| Formula | Symmetry | Method | Remark | Net magnetic moment [μB per atom] |
|---|---|---|---|---|
| monoclinic AlBeAgTe<sub>3</sub> | P2<sub>1</sub> | HSE06 | - | 0.00 |
| monoclinic La<sub>2</sub>O<sub>2</sub>Se | P2<sub>1</sub>/m | PBE | - | 0.00 |
| Ni11Be7P2 | C2/m | r2SCAN | - | 0.00 |
| tetragonal Re<sub>2</sub>Sr<sub>3</sub>O<sub>7</sub> | I4/mmm | r²SCAN+rVV10 | - | 0.00 |
| monoclinic Fe<sub>3</sub>O<sub>4</sub>Br | Cc | PBE | - | 0.00 |
| orthorhombic Sn<sub>2</sub>IF<sub>3</sub> | Cmcm | HSE06 | - | 0.00 |
| orthorhombic CuBiS<sub>2</sub> | Cmc2<sub>1</sub> | r²SCAN+rVV10 | - | 0.00 |
| cubic HfCs<sub>2</sub>F<sub>6</sub> | Fm-3m | HSEsol | - | 0.00 |
| tetragonal ZnPbTeO<sub>6</sub> | P4<sub>2</sub>nm | r²SCAN+rVV10 | - | 0.00 |
| tetragonal NiK<sub>2</sub>Cl<sub>5</sub> | P4/mmm | r²SCAN+U+rVV10 | - | 0.00 |
| cubic CeNaCs<sub>2</sub>Br<sub>6</sub> | Fm-3m | r²SCAN+rVV10 | the magnetic order is undecided | 0.10 |
| tetragonal ScThSi | I4/mmm | r2SCAN | - | 0.22 |
| milotaite (PdSbSe) | - | PBE | - | 0.00 |
| Bi2Ge2Po2Te3 | P3m1 | r²SCAN+D4 | - | 0.00 |
| BeReO3 | R-3c | r2SCAN | - | 0.00 |
| cubic SrB<sub>6</sub> | Pm-3m | PBE | - | 0.00 |
| SrPdF6 | R-3m | r2SCAN | - | 0.00 |
| orthorhombic WLaC<sub>2</sub> | Pnma | r2SCAN | - | 0.00 |
| rhombohedral TiGeO<sub>3</sub> | R-3 | r²SCAN+rVV10 | - | 0.00 |
| WReP | Pnma | r2SCAN | - | 0.00 |
| tetragonal Rh<sub>6</sub>BaAs<sub>4</sub> | I4/mmm | r2SCAN | - | 0.00 |
| CsCr5Te2Se6 | C2/m | PBE | - | 1.07 |
| monoclinic CsGeICl<sub>2</sub> | Cm | r2SCAN | - | 0.00 |
| hexagonal ordered Ba<sub>0.5</sub>Sr<sub>0.5</sub>O | P-6m2 | r2SCAN | - | 0.00 |
| orthorhombic CoBi<sub>2</sub>O<sub>5</sub> | Cmc2<sub>1</sub> | r²SCAN+U | - | 0.00 |
| tetragonal Ru<sub>4</sub>TaTi<sub>2</sub>Si | P4/mmm | r2SCAN | - | 0.00 |
| Ti2Nb4C | C2/m | r²SCAN+rVV10 | - | 0.00 |
| monoclinic Mn<sub>3</sub>Cu<sub>3</sub>K<sub>2</sub>O<sub>12</sub> | P2 | r²SCAN+U | the magnetic order is undecided | 0.20 |
| monoclinic Fe<sub>2</sub>Na<sub>3</sub>O<sub>4</sub> | C2/c | r2SCAN | - | 0.00 |
| Rb2CaCdBr6 | Fm-3m, No. 225 | r²SCAN+rVV10 | - | 0.00 |
| rhombohedral Ni<sub>2</sub>Si<sub>3</sub>B | R3m | r2SCAN | - | 0.00 |
| K4CrSe2Cl3 | R-3m | r2SCAN | the magnetic order is undecided | 0.30 |